First-principles data

We ran DFT-r2SCAN on La3CuAu2In3 (P-62m) (remark: metallic, and in good metals electrons carry most of the heat) and found that its Pugh's ratio B/G is 2.54, its P-wave velocity VP is 3.52 km s⁻¹, its transverse elastic wave velocity vt is 1.79 km s⁻¹, its Debye velocity is 2.00 km s⁻¹, its TD is 204 K and its minimum lattice thermal conductivity is 0.46 W m-1 K-1.